formula & symmetry & case & theory & result \\
\hline
In2AsP & P-4m2 & - & DFT (PBE) & mass per unit volume 4.962 g/cm^3; average nearest-neighbor distance 2.617 Å; a-axis lattice constant 4.297 Å; lattice parameter c 6.080 Å; average nearest-neighbor distance at the 4-coordinate In site 2.632 Å \\
Au-Ga compound AuGa3 & Amm2, no. 38 & +3% [010]/[100] shear strain & DFT (PBEsol) & electronic density of states near the Fermi level (within about 0.2 eV) 0.360 states/eV per atom; ⟨v_F⟩ 10.37 10⁵ m/s; E_strained − E_unstrained 1.085 meV/atom; shear stress τ 0.660 GPa \\